At the r2SCAN level, rhodium incorporated on the hafnium sublattice (RhHf) in monoclinic hafnium oxide (P21/c) (net magnetization 0 μB (q = -1), 1 μB (q = -2)) shows a mass-weighted structural difference ΔQ = (Σ m_i ΔR_i²)^½ between charge states -1 and -2 of 2.98 amu^½ Å and a maximum ionic displacement between the -1 and -2 charge states of 0.38 Å.